DFT results

r²SCAN+rVV10 run on cubic indium(III) oxide finished: magnetic moment = 0.00 μB/atom
r²SCAN run on monoclinic LiTeOF5 (lithium pentafluoroorthotellurate) (No. 12) finished: magnetic moment = 0.00 μB/atom
r²SCAN run on monoclinic Pt19Ag6Au5B4 (No. 8) finished: magnetic moment = 0.00 μB/atom
r²SCAN+rVV10 run on Hg2TlI (I4/mmm) finished: magnetic moment = 0.00 μB/atom
r²SCAN+U run on triclinic Ni11Mn2O13 (No. 2) finished: magnetic moment = 0.00 μB/atom
r²SCAN run on hexagonal Sr2Th3CSb3 (No. 193) finished: magnetic moment = 0.00 μB/atom
r²SCAN+rVV10 run on monoclinic Tl2CS3 (thallium(I) trithiocarbonate) (No. 15) finished: magnetic moment = 0.00 μB/atom
r²SCAN run on trigonal Ti3Si2B2 (No. 164) finished: magnetic moment = 0.00 μB/atom
LDA run on VCr4Ga2Ge2C3 (R3m) finished: magnetic moment = 0.00 μB/atom
r²SCAN run on hexagonal Sc3CO2 (No. 194) finished: magnetic moment = 0.00 μB/atom
r²SCAN run on orthorhombic Ti6Ge5 (No. 72) finished: magnetic moment = 0.00 μB/atom
r²SCAN run on orthorhombic Ir8Pd3Hg3CdGa3Al6 (No. 25) finished: magnetic moment = 0.00 μB/atom